First-principles data

Crystal, Symmetry, System, Method, Remark, Result
Hf8Ru3Au intermetallic, P4/mmm, -, HSE06, -, density of states N(E) averaged over approximately E_F ± 0.4 eV 0.606 states/eV per atom; arithmetic mean of the Voigt and Reuss shear moduli 84.60 GPa; VRH Young's modulus 214.0 GPa; c11 306.0 GPa; c13 99.29 GPa; c33 235.3 GPa
molybdenum vanadium platinum selenide (Mo2VPtSe8), P2/m, pressurized to 2 GPa, rev-vdW-DF2, "doubtful: the average over energy may be far from the value at the Fermi level itself, and can even change the other way", density of states N(E) averaged over approximately E_F ± 0.4 eV 0.690 states/eV per atom
TaNbNi2Si2, Pmn21, at 12 GPa, r2SCAN, -, density of states N(E) averaged over approximately E_F ± 0.4 eV 0.536 states/eV per atom
Pt3S3Se7Ti2, P3m1, pressurized to 2 GPa, r²SCAN+D3(BJ), -, density of states N(E) averaged over approximately E_F ± 0.4 eV 0.249 states/eV per atom
AgCu8In3 intermetallic, R3m, -, r2SCAN, -, density of states N(E) averaged over approximately E_F ± 0.4 eV 0.358 states/eV per atom
hafnium zirconium selenide (Hf5ZrSe8), P1, uniaxial strain ∥ [001]: -0.5%, MVS, -, density of states N(E) averaged over approximately E_F ± 0.4 eV 0.431 states/eV per atom
Zn5Ir6Al intermetallic, Immm, -, r²SCAN+SOC, -, density of states N(E) averaged over approximately E_F ± 0.4 eV 0.669 states/eV per atom
MnV2S2Se2, C2/m, spins parallel, WC, -, density of states N(E) averaged over approximately E_F ± 0.4 eV 0.665 states/eV per atom; DOS spin polarization near E_F 4.96 %; largest local magnetic moment (spin contribution) 3.826 μ_B
As4HfNbTi4Zr2, Amm2, -, PBEsol, -, density of states N(E) averaged over approximately E_F ± 0.4 eV 0.627 states/eV per atom
MnIrPt6, I4/mmm, "+2.4% biaxial strain in the (001) plane, other dimensions held", r²SCAN+rVV10, -, density of states N(E) averaged over approximately E_F ± 0.4 eV 1.039 states/eV per atom; largest local magnetic moment (spin contribution) 4.337 μ_B
Ba3ScTi2O9, P-3m1, on the lattice of Ba3ScMn2O9, PBEsol, -, density of states N(E) averaged over approximately E_F ± 0.4 eV 0.552 states/eV per atom
barium tantalum carbide (BaTa4C6), P4/mmm, -, r2SCAN, -, density of states N(E) averaged over approximately E_F ± 0.4 eV 0.489 states/eV per atom; arithmetic mean of the Voigt and Reuss shear moduli 52.92 GPa; VRH Young's modulus 144.3 GPa; c11 330.8 GPa; c12 99.29 GPa; c13 112.5 GPa
Mg4Sc6HfZr intermetallic, I4/mmm, +1% (001) biaxial strain, r2SCAN, -, density of states N(E) averaged over approximately E_F ± 0.4 eV 1.004 states/eV per atom; strain-induced change in total energy 0.631 meV per atom; half-trace of the in-plane stress tensor (compression negative) 0.559 GPa
As2BaMn2O, P4/mmm, collinear up-up-down state, r2SCAN, -, density of states N(E) averaged over approximately E_F ± 0.4 eV 0.389 states/eV per atom; DOS spin polarization near E_F 3.10 %; largest local magnetic moment (spin contribution) 3.592 μ_B; relative total energy (ferromagnetic start = 0) -5.904 meV per Mn atom
hafnium nickel bismuth antimonide (Hf4Ni4BiSb3), Fmm2, -, rVV10, -, density of states N(E) averaged over approximately E_F ± 0.4 eV 0.635 states/eV per atom
zirconium niobium aluminum carbide (ZrNb2AlC2), P63/mmc, -, HSE06, -, density of states N(E) averaged over approximately E_F ± 0.4 eV 0.233 states/eV per atom
zirconium titanium nickel telluride (ZrTiNi4Te6), Pm, -, optB88-vdW, -, density of states N(E) averaged over approximately E_F ± 0.4 eV 0.814 states/eV per atom
ScPtCo2 intermetallic, P4/mmm, up-up-down-down antiferromagnetic order, TM, -, density of states N(E) averaged over approximately E_F ± 0.4 eV 0.774 states/eV per atom; largest local magnetic moment (spin contribution) 1.442 μ_B; E − E(parallel-spin start) -6.904 meV per Co atom
TaNb3W2Mo6 intermetallic, Immm, pressurized to 12 GPa, LDA, -, density of states N(E) averaged over approximately E_F ± 0.4 eV 0.504 states/eV per atom
Fe3Pt8, C2/m, -, HSE06, -, density of states N(E) averaged over approximately E_F ± 0.4 eV 0.413 states/eV per atom; DOS spin polarization near E_F -30.47 %; largest local magnetic moment (spin contribution) 3.756 μ_B
Zr2Ta2FeCo, P4212, -, r2SCAN, -, density of states N(E) averaged over approximately E_F ± 0.4 eV 1.093 states/eV per atom
Ni7SnAl4, P-3m1, -, LDA, -, density of states N(E) averaged over approximately E_F ± 0.4 eV 0.537 states/eV per atom
copper gallium telluride (CuGa2Te4), Aem2, -, r2SCAN, -, density of states N(E) averaged over approximately E_F ± 0.4 eV 0.448 states/eV per atom; relative energy vs. I-42m ordering 6.163 meV per atom
Pd3PtCu4 intermetallic, P4/mmm, "P4/mmm ordering, 50% unlike pairs", r2SCAN, -, density of states N(E) averaged over approximately E_F ± 0.4 eV 1.091 states/eV per atom; relative energy vs. Im-3m ordering 3.735 meV per atom
Ti3GeN2, P63/mmc, -1.5% biaxial strain in the (11-20) plane, MS0, -, density of states N(E) averaged over approximately E_F ± 0.4 eV 0.426 states/eV per atom
Mn3Fe7Co2Pd2, P4mm, -, PBEsol, doubtful, density of states N(E) averaged over approximately E_F ± 0.4 eV 1.211 states/eV per atom; DOS spin polarization near E_F -6.47 %
Li, I4/mmm, -, PBEsol+SOC, -, density of states N(E) averaged over approximately E_F ± 0.4 eV 0.482 states/eV per atom
Lu6Cu2ZnAg3 intermetallic, I4mm, -, PBEsol, -, density of states N(E) averaged over approximately E_F ± 0.4 eV 0.626 states/eV per atom; arithmetic mean of the Voigt and Reuss shear moduli 34.32 GPa; VRH Young's modulus 90.57 GPa; c11 135.1 GPa; c12 45.56 GPa; c13 69.30 GPa
ZrMn2Zn3 intermetallic, P4/mmm, -, optB88-vdW, -, density of states N(E) averaged over approximately E_F ± 0.4 eV 0.685 states/eV per atom; largest local magnetic moment (spin contribution) 3.192 μ_B
ZrTeSe, P1, P1 order with 67% unlike pairs, PBEsol, -, density of states N(E) averaged over approximately E_F ± 0.4 eV 0.334 states/eV per atom; relative energy vs. Cm ordering 1.757 meV per atom
niobium molybdenum oxide (NbMo2O6), P42/mnm, +3% (100) biaxial strain, PBEsol, -, density of states N(E) averaged over approximately E_F ± 0.4 eV 0.401 states/eV per atom; strain-induced change in total energy 14.71 meV per atom; half-trace of the in-plane stress tensor (compression negative) 7.300 GPa
SrCoAl2 intermetallic, P21/m, -, r²SCAN+rVV10, -, density of states N(E) averaged over approximately E_F ± 0.4 eV 0.678 states/eV per atom